First-principles data

- CCCO adsorbed on Cu(111): rev-vdW-DF2 minimum bond length from adsorbed-species carbon to surface copper 1.98 Å, maximum C-C bond length within the adsorbate 1.30 Å, d(C–O) in the adsorbate 1.18 Å
- Pt(MeCp)Me3 adsorbed on Si(100)-(2×1), with one F on each dimer atom, coverage 0.85 × 10¹⁴ cm⁻², molecular state: r2SCAN+rVV10 closest nonbonded contact between adsorbate H and surface Si 2.95 Å, maximum adsorption-induced Pt–C bond length change -0.019 Å
- single W adatom on α-cristobalite SiO2(101) with 4.9 NH2 per nm², adsorption only, no surface reaction: HSE06+D3(BJ)//r2SCAN+rVV10 (remark: the same calculation in r2SCAN+rVV10 missed its lab check; may include a change of the surface itself; rests on an intact structure that is metastable against reacting with the surface; the surface is metastable, as it has a lower form) energy required to remove the adatom from the surface to vacuum as a free atom 1.02 eV
- alumina, Al primary knock-on atom (PKA), corundum, CN = 6 (O), 190 atoms, 0 K, one run with E_PKA = 88.7 eV, direction [1 -0.1 -0.9 0.02], 42° off a PKA-to-ligand vector, impact parameter b = 0.5 Å to Al 2.8 Å ahead: r²SCAN (remark: not checked against measurements) trajectory maximum of E_pot − E_pot(perfect crystal) 60.99 eV
- the gas-phase reaction GeMe3(GeH3) → GeMe3 + GeH3: ωB97M-V//PBE0-D3(BJ) bond-breaking enthalpy at 298 K 288.1 kJ/mol, Δ_rG (298 K, 1 bar) 239 kJ/mol, Δ_rG (500 K, 1 bar) 205 kJ/mol, Δ_rG (700 K, 1 bar) 172 kJ/mol
- gallium phosphide, O_P defect, charge +1, atom: Ga with 1 O at 2.02 Å and 3 P at 2.36 to 2.40 Å, 2.0 Å from the defect: r²SCAN ground-state partial charge on gallium from Bader analysis 1.00 e, change in Ga Bader charge relative to the perfect crystal 0.20 e
- monoclinic zirconia, Si_Zr defect, charge +1, spin 1/2, about C1 symmetry, nucleus: Zr with 7 O at 2.04 to 2.30 Å, 3.51 Å from the atom with the most spin: PBEsol on HSE06 geometries ⁹¹Zr nuclear quadrupole coupling constant (NQCC) -25.1 MHz, N↑ − N↓ in the atom's Voronoi cell -0.001 electrons
- clean W(110), reaction Mo(cht)(CO)3 → C10H7MoO3* + H* (by C-H scission; Mo(cht)(CO)3 = tricarbonyl(cycloheptatriene)molybdenum) at a full inhibitor layer of (dimethylamino)trimethylsilane (bound by SiMe3(NMe2) → SiC5H14N* + ½ H2; 2.0 per nm²), less one molecule per cell,, 1.48 nm² supercell: rev-vdW-DF2//r2SCAN+rVV10 (remark: not checked against measurements; an unconfirmed saddle; other bonds change too) saddle-point energy relative to the isolated reactants -4.53 eV, activation barrier from the adsorbed state 0.71 eV, E_TS(inhibited) − E_TS(uninhibited), each at its best site 0.72 eV